DFT results

r²SCAN gives Mg2O6SbY in R3 a formation energy per atom of -2.74 eV per atom.
r2SCAN+rVV10 predicts that Co4Ni2Pt3 in C2/m has a formation energy per atom of -0.02 eV per atom.
r2SCAN+rVV10 gives TiPt2S2Se4 in P3m1 a formation energy per atom of -0.77 eV per atom.
r²SCAN gives ordered ZrTe0.25Se0.75 in I4mm a formation energy per atom of -1.29 eV per atom.
GGA-PBEsol predicts that Ba2Cl2La2OS3 in Pm has a formation energy per atom of -2.30 eV per atom.
r²SCAN predicts that FeGaIrSc in F-43m has a formation energy per atom of -0.42 eV per atom.
optB88-vdW predicts that AlCuTi in Imma (remark: doubtful: it includes the strain energy of another functional's geometry) has a formation energy per atom of -0.31 eV per atom.
PET-OMat-S (machine-learned potential) predicts that Ge2NSc2Y2 in I4/mmm has a formation energy per atom of -1.21 eV per atom.